At the r2SCAN level, Ni2ZrTiO6 (space group No. 146) shows a hole conductivity effective mass (directional harmonic mean) of 1.760 m_0, a highest Gamma-point phonon wavenumber of the calculated cell of 677.8 cm⁻¹, a largest local magnetic moment (spin contribution) of 1.674 μB and an enthalpy of mixing ΔH_mix from the R-3 end members NiTiO3 and NiZrO3 of -0.219 meV per atom.
At the PBEsol level, SrCrF6 (space group No. 148) (remark: doubtful: it relaxed to a cell whose proportions differ from the given one's by over 8%) shows a net magnetic moment μ of 0.25 μB per atom.
At the PET-MAD-S 1.6 (machine-learned potential) level, Mg5Si (space group No. 189) shows a V/N of 20.6 Å3/atom.
At the PBEsol level, LaSc2InN (space group No. 123) shows a ΔE_f of -0.98 eV atom⁻¹.
According to HSE06, Al8N5P3 (space group P3m1) has a V/N of 13.6 Å3/atom.
According to HSE06, AuGeAs2 (space group No. 12) (biaxially strained by +0.75% in the (010) plane) has a DOS near E_F (about ±0.2 eV) of 0.265 states/eV per atom, an average Fermi velocity of 10.14 10⁵ m/s, an elastic strain energy of 1.110 meV per atom and a ⟨σ_∥⟩ (tension positive) of 1.077 GPa.
According to PBEsol, ZrZn (space group No. 123) (remark: doubtful) has an electron-phonon coupling strength λ of 0.107 and an electronic mean free path ℓ at 300 K of 16.09 nm.
At the PBEsol level, LiNbO3-type MgSiO3 shows a Debye temperature from elastic wave velocities of 996.3 K. Measurements on MgSiO3 (enstatite, Pbca) find a Debye temperature of 734 K (298 K, from elastic constants).
According to HSE06+D3(BJ), 1T-HfSe2 (-2.4% axial strain in the [11-20] direction) has a computed electronic band gap of 0.56 eV. As measured, unstrained HfSe2 (P-3m1) has a band gap of 1.1 eV.
According to HSE06, Mg3CdSe4 (space group No. 65) (same cell size and shape as Mg3ZnSe4) has a computed min. direct gap of 1.821 eV.
At the PBEsol level, WSi (space group No. 129) (under uniaxial strain of +2% in the [100] direction, other dimensions fixed) shows a DOS near E_F (about ±0.2 eV) of 0.254 states/eV per atom, an average Fermi velocity of 4.623 10⁵ m/s, an elastic strain energy of 6.717 meV per atom and a uniaxial stress σ (positive in tension) of 7.515 GPa.
At the PET-OMat-S (machine-learned potential) level, L12 Pt3Pd shows a lowest zone-center optical phonon frequency (negative if imaginary) of 114.2 cm⁻¹.
According to LDA, Pd (space group Fm-3m) has a DOS near E_F (about ±0.2 eV) of 2.144 states/eV per atom, an average Fermi velocity of 3.009 10⁵ m/s, a direction-averaged Drude plasma frequency of 7.636 eV and a ρ_0λ averaged over transport directions of 3.990 10⁻¹⁶ Ω m². When it is measured, the plasma energy is 5.67 eV (from infrared Drude fit, optical).
According to optB88-vdW, SrLiBi (space group P-6m2) has a V/N of 31.2 Å3/atom.
According to PBEsol, Pd5Au (space group No. 123) has a V/N of 15.0 Å3/atom.
At the TASK level, Sr4O2IBr3 (space group No. 8) shows a computed electronic band gap of 5.59 eV.
According to r2SCAN, HfTiS4 (space group No. 74) has a ΔE_f of -1.65 eV atom⁻¹.
According to vdW-DF3-opt1, HgMgZnS2Se (space group No. 6) has a ΔE_f of -0.80 eV atom⁻¹.
According to PBEsol, Y2Ir2Ga (space group No. 71) has a lowest zone-center optical phonon frequency (negative if imaginary) of 85.17 cm⁻¹.
According to LDA, Zn2STe (space group No. 160) has a V/N of 23.2 Å3/atom.
According to PBEsol, Ba2AuCu (space group Amm2) has a ΔE_f of -0.34 eV atom⁻¹.
At the r2SCAN level, AuCu4Ag (space group F-43m) (on the lattice of AuCu4In) shows an average nearest-neighbor distance of 2.601 Å and a ⟨d_NN⟩ (Ag site, 16-fold coordination) of 2.916 Å.
According to HSE06+D3, CuAuS4Cl2 (space group No. 5) has a V/N of 24.0 Å3/atom.
According to PBEsol, Li3LuSc2Te6 (space group P-31m) has a hole conductivity effective mass (directional harmonic mean) of 0.261 m_0, an arithmetic mean of the Voigt and Reuss shear moduli of 26.72 GPa, a Hill-averaged Young's modulus of 64.90 GPa, a highest Gamma-point phonon wavenumber of the calculated cell of 304.4 cm⁻¹, an enthalpy of mixing ΔH_mix from the P-3m1 end members LiLuTe2 and LiScTe2 of 2.624 meV per atom and a Poisson's ratio (Voigt–Reuss–Hill average) of 0.214.
At the r²SCAN+rVV10 level, SrMg3SnN4 (space group No. 8) (biaxially strained by +1.5% in the (001) plane) shows an elastic strain energy of 3.282 meV per atom and a ⟨σ_∥⟩ (tension positive) of 2.407 GPa.
According to mBJ, MgGeP2 (space group No. 33) has a computed min. direct gap of 2.329 eV. In experiments on MgGeP2 (sphalerite, F-43m), the band gap is 2.0 eV.
At the r²SCAN+rVV10 level, Lu2BrClI4 (space group No. 6) (remark: doubtful) shows a hole conductivity effective mass (directional harmonic mean) of 0.603 m_0.
According to r2SCAN, Pd9MgZn2 (space group No. 164) has a DOS near E_F (about ±0.4 eV) of 0.821 states/eV per atom, a highest Gamma-point phonon wavenumber of the calculated cell of 266.3 cm⁻¹ and an enthalpy of mixing ΔH_mix from the Pm-3m end members Pd3Zn and Pd3Mg of 2.671 meV per atom.
At the PBEsol level, InNbO4 (space group Pnc2) (+2.4% biaxial strain in the (001) plane) shows an elastic strain energy of 11.77 meV per atom and a ⟨σ_∥⟩ (tension positive) of 6.440 GPa.
At the r2SCAN level, Cu2MgSnS2Se2 (space group No. 5) shows a ΔE_f of -0.68 eV atom⁻¹.
At the rev-vdW-DF2 level, FePt2Rh (space group No. 119) (at a pressure of 4 GPa) shows a DOS near E_F (about ±0.2 eV) of 1.271 states/eV per atom, an average Fermi velocity of 2.646 10⁵ m/s, a spin polarization near E_F of 3.85 % and a largest local magnetic moment (spin contribution) of 2.947 μB.
According to r²SCAN+SOC, hcp In (space group P63/mmc) has a DOS near E_F (about ±0.2 eV) of 0.465 states/eV per atom.